According to r2SCAN+D3(BJ)-ATM, ordered Mg$_{0.6}$Zn$_{0.4}$Se (space group R-3m, rhombohedral) has a cell volume per atom of 20 A^3/atom.